Q: What does DFT-PBEsol give for AlGa2In2Sb5 in Imm2?
A: The shear modulus (Hill average) is 25.81 GPa, the Young's modulus (Hill average) is 65.60 GPa, the Poisson's ratio (Hill average) is 0.271, the Vickers hardness (empirical estimate) is 3.897 GPa, the longitudinal speed of sound in a polycrystal is 3.904 km/s and the transverse speed of sound in a polycrystal is 2.188 km/s.